| Compound | Space group | System | Theory | Remark | Result |
|---|---|---|---|---|---|
| hydrogen-terminated germanium (110) with one Ge-H bond per top-layer atom | - | etch step (*Ge)(*GeH)2Ge(OCH3) + HF(g) → (*Ge)(*GeH)GeF(OCH3) + *GeH2 (HF breaking the Ge-Ge chain bond), 1.36 nm² surface cell | transition-state theory on HSE06-D3(BJ)//r2SCAN+rVV10 | r2SCAN+rVV10 missed its lab check on barriers | log10(r/s⁻¹) for barrier crossing per vacant site from the gas at 1 Torr and 25 °C -27.7; log10(r/s⁻¹) for barrier crossing per vacant site from the gas at 1 Torr and 250 °C -14.6; log10(r/s⁻¹) for barrier crossing per vacant site from the gas at 1 Torr and 600 °C -7.5; log10 of the rate constant in s⁻¹ for reaction from the adsorbed state at 25 °C -25.0; log10 of the rate constant in s⁻¹ for reaction from the adsorbed state at 250 °C -8.8; log10 of the rate constant in s⁻¹ for reaction from the adsorbed state at 600 °C -0.2 |
| Ti2N | P42/mnm | I trapped at a vacancy of Ti, I next to 8 Ti and 2 N, host N displaced off the lattice sites, including the vacancy's formation, I taken from HI with release of H2, removed Ti referred to the pure element | PBEsol on rescaled r2SCAN geometries | not checked against measurements | heat of solution without zero-point correction 4.83 eV; energy of solution corrected for zero-point vibrations using r2SCAN frequencies 4.85 eV |
| cubic diamond (C) | - | complex of interstitial C and substitutional Mg (C_i–Mg_C), charge state -1, C1 symmetry, close to Cs | PBEsol at r2SCAN's lattice | - | interatomic distance d_C–C from the defect C, averaged over 2 adjacent C atoms 1.533 Å |
| a 2-atom Pd cluster on TiN(111), with a full layer of F in the places of the next N | - | lowest form found, unreacted with the surface | RPBE | the same calculation in r2SCAN+rVV10 missed its lab check; rests on an intact structure that is metastable against reacting with the surface; this method wrongly makes the bulk metal magnetic; an idealized termination | E_f/atom, referenced to the bulk metal 2.55 eV |
| a-Ga-Zn-O (cation ratio Ga:Zn = 2:1) | - | O atom (bonded to 2 Ga and 1 Zn at 1.83 to 1.98 Å), sample 3, generated by quenching, no defect introduced | r2SCAN with semicore states | such values missed their lab check; a learned potential made the glass | ¹⁷O quadrupole coupling C_Q (eQV_zz/h) 5.87 MHz |
| diamond cubic Si | Fd-3m | Bi on Si's site next to Se on Si's site, charge 0, spin 1/2, about C3v symmetry, nucleus: Si with 4 Si at 2.36 Å, 3.66 Å from the atom with the most spin, mean of 6 alike | HSE06 | probably depends on the cell's size | Voronoi spin population of the atom 0.013 electrons; N_s↑ − N_s↓ in the atom's PAW sphere 0.002 electrons; net p-electron spin within the atom's projector augmented-wave sphere 0.001 electrons; integrated d spin density inside the atomic PAW sphere 0.001 electrons |
| Ba-substituted polar orthorhombic ZrO2 with Ba on 6.25% of cation sites and 3.12% of the O sites vacant to compensate it | - | 0% biaxial strain relative to the polar phase's (001) plane, lowest-energy orientation for this phase, one Zr30Ba2O62 SQS cell | r2SCAN | not checked against measurements | shortest axis of the pseudocubic unit cell 5.072 Å; intermediate pseudocubic lattice constant 5.160 Å; maximum pseudocubic lattice parameter 5.331 Å |
| B on W's site in amorphous W64B20N16 | - | mean over sites | RPBE on r2SCAN geometries | not checked against measurements; a learned potential made the glass; sites were chosen for an easy hop of the host's atom | barrier to jump into a neighbouring W vacancy 0.76 eV |
| reaction Ru(PhEt)(chd)* → Ru(chd)* + PhEt* on Ru(10-15) precovered with 1.2 PhEt per nm² | - | 1.69 nm² cell, PhEt: ethylbenzene, chd: 1,3-cyclohexadiene | harmonic transition-state theory on r2SCAN+rVV10//rev-vdW-DF2 | the same calculation in rev-vdW-DF2 missed its lab check on clean surfaces' barriers; the saddle has no imaginary mode on a rigid slab; may be too fast, as any rise to the separated fragments isn't counted | base-10 logarithm of the reaction probability per incident gas molecule at 300 °C, if not blocked by the layer 0.0 |
| InAl3P4 | #215 | Mn interstitial defect (Mn_i), alloy with ordered site occupancies | HSE06 | a lower state may be missing; this method missed its lab check | maximum stable charge state 2 e; lower end of the stable charge-state range 0.00 e |
| a 4-layer stack of GaSe in AbbA BccB CaaC AccA stacking | - | sites lettered from the bottom, anions in capitals | rev-vdW-DF2 with spin-orbit coupling | not checked against measurements | CBM weight on layer 1 from the bottom 23 %; CBM weight on layer 2 from the bottom 30 %; CBM weight on layer 3 from the bottom 28 %; CBM weight on layer 4 from the bottom 19 % |
| 4H-SiC | #186 | complex of a H interstitial defect and a Ga atom occupying a Si lattice site (H_i–Ga_Si), Si(k) site, total magnetization 1 μ_B (q = -1) and 0 μ_B (q = -2) | HISS | one charge is never the lowest (negative U); the pair isn't bound at some charges; this method missed its lab check | (−1/−2) defect level above the top of the valence band 1.91 eV; (−1/−2) defect level below the bottom of the conduction band 1.77 eV |